Calculated properties

crystal, case, method, remark, ¹⁷O NMR quadrupolar coupling parameter C_Q [MHz]
amorphous InGaZnO4 generated with a cooling rate of 270 K/ps, "O atom (bonded to 3 In; 3.35 Å from the defect) at an O vacancy (charge +2; the missing O was bonded to 1 In and 2 Zn; nearest metals Zn at 2.6 Å, Zn at 2.7 Å, In at 3.1 Å, Zn at 3.5 Å and Ga at 3.6 Å)", HSE06 on r2SCAN geometries, such values missed their lab check; a learned potential made the glass; includes a lasting rearrangement of the glass, 5.93